With HSE06, we obtain for C on As's site in TaRuAs in F-43m (remark: further charges may be stable) a trap level Et − Ev (+/-) of 0.32 eV and a trap depth Ec − Et (+/-) of 1.01 eV.